At the PBEsol level, a (1 0 0)-oriented In₂GaP₃ surface (space group I-4m2) (4.0 Å thick) shows a CBM depth below vacuum of 3.9 eV.
According to PBEsol, a (11-20)-oriented ordered Mg₀.₅Cd₀.₂₅Zn₀.₂₅O surface (space group P3m1) (8.3 Å thick) has a CBM depth below vacuum of 4.1 eV.
At the PBE level, a (11-20)-oriented ordered In₀.₈Al₀.₂P₀.₂As₀.₈ surface (space group R3m) (6.4 Å thick) shows a CBM depth below vacuum of 4.5 eV.
At the HSE06@PBE level, a (11-20)-oriented Sr₂OS surface (space group R-3m) (7.9 Å thick) shows a CBM depth below vacuum of 1.8 eV.
According to PBEsol, a (0 1 0)-oriented ordered In₀.₅Sc₀.₅N surface (space group Pna2₁) (7.0 Å thick) has a CBM depth below vacuum of 2.9 eV.
At the LDA level, a (11-20)-oriented GaBN₂ surface (space group P3m1) (7.2 Å thick) shows a CBM depth below vacuum of 3.5 eV.
According to LDA, a (11-20)-oriented GaAlNAs surface (space group P3m1) (7.0 Å thick) has a CBM depth below vacuum of 4.0 eV.
According to WC, neutral antisite sulfur on the tellurium sublattice (STe) (site 1 of 3) in a sheet of BiSb₃S₃Te₃ (20-atom simulation cell) (remark: doubtful) has a CBM depth below vacuum of 5.0 eV.
At the PBE level, the (11-20) surface of InGaAlAs3 (space group P3m1) (4.1 Å film) shows a CBM depth below vacuum of 3.4 eV.
According to r2SCAN, a (10-10)-oriented ScInF₆ surface (space group R-3) (4.9 Å thick) (remark: doubtful: the cells may differ in a second way, such as a distortion that only some of them made, so their differences needn't come from the stated change) has a CBM depth below vacuum of 4.7 eV.
At the PBE level, a sheet of Pb4Te3Se (remark: doubtful) shows a CBM depth below vacuum of 3.5 eV.
According to HSE06@PBE, a (1 0 0)-oriented GeSi₅ surface (space group Imm2) (5.8 Å slab, dangling bonds saturated with H) has a CBM depth below vacuum of 3.0 eV.
According to r2SCAN, the (010) surface of Li2PdO2 (space group Immm) (7.6 Å film) has a CBM depth below vacuum of 2.9 eV.
At the PBE level, a (1 0 0)-oriented ordered Cd₀.₅Hg₀.₅S surface (space group Pca2₁) (3.6 Å thick) shows a CBM depth below vacuum of 4.1 eV.
According to HSE06+D3(BJ), a (10-10)-oriented ordered Mg₀.₅Zn₀.₅O surface (space group R-3m) (4.3 Å thick) has a CBM depth below vacuum of 2.8 eV.
According to r2SCAN, a (10-10)-oriented wurtzite ZnO surface (11.4 Å thick) has a CBM depth below vacuum of 4.6 eV. Experimentally, it has an electron affinity of 4.6 eV (single crystal, (10-10) face, sputtered and annealed, extrapolated to time zero after annealing, ARUPS).
According to rev-vdW-DF2, a two-dimensional crystal of ZrOS (space group P3m1) (2L) (remark: doubtful) has a CBM depth below vacuum of 3.2 eV.
At the PBE level, a (11-20)-oriented SrGaSiH surface (space group P3m1) (8.4 Å thick) shows a CBM depth below vacuum of 3.4 eV.
According to LDA, the (001) surface of BaCO3 (space group Pnma) (13.3 Å film) has a CBM depth below vacuum of 0.7 eV.
At the r2SCAN level, a (1 0 0)-oriented GaB₂N₃ surface (space group Imm2) (5.4 Å thick) shows a CBM depth below vacuum of 3.3 eV.
At the PBE+D3(BJ) level, a (0001)-oriented Bi₂O₃ surface (space group R-3c) (6.9 Å thick) shows a CBM depth below vacuum of 1.8 eV.
At the HSE06@PBE level, a (0 1 0)-oriented Li₃Al₂GaO₆ surface (space group C2/m) (8.5 Å thick) shows a CBM depth below vacuum of 2.2 eV.
At the PBE+D3(BJ) level, a two-dimensional crystal of Mg₂CaCl₆ (space group C2/m) (1-layer) shows a CBM depth below vacuum of 2.7 eV.
At the HSE06@PBE level, the (110) surface of cubic K2SiF6 (space group Fm-3m) (5.8 Å film) shows a CBM depth below vacuum of 1.3 eV.
According to PBEsol, a two-dimensional crystal of HfPtS₄ (space group P2/m) (2L) has a CBM depth below vacuum of 5.2 eV.
According to PBE+D3, the (110) surface of zinc-blende CdTe (space group F-43m) (13.8 Å film) has a CBM depth below vacuum of 4.0 eV. In experiments on CdTe (F-43m), the electron affinity is 4.5 eV (300 K).
According to PBE+D3(BJ), a sheet of 4H-CdI2 (space group P63mc) (2 layers) has a CBM depth below vacuum of 3.9 eV.
At the PBE+D3(BJ) level, a two-dimensional crystal of PbF₄ (space group I4/mmm) (2L) shows a CBM depth below vacuum of 8.3 eV.
At the HSE06 level, a two-dimensional crystal of ordered In₀.₅Ga₀.₅Se₀.₅Te₀.₅ (space group P3m1) (1-layer) (remark: doubtful) shows a CBM depth below vacuum of 3.4 eV.
According to PBEsol, a (0 1 0)-oriented ordered Ge₀.₅Si₀.₅O₂ surface (space group Cmmm) (6.1 Å thick) has a CBM depth below vacuum of 5.5 eV.
At the HSE06@PBE level, a two-dimensional crystal of δ-GaSe (space group P6₃mc) (3L) shows a CBM depth below vacuum of 3.6 eV. When GaSe (phase not stated) is measured, the electron affinity is 3.35 eV.
According to HSE06@PBE, the (11-20) surface of In2GaAlP4 (space group P3m1) (10.1 Å film) has a CBM depth below vacuum of 3.6 eV.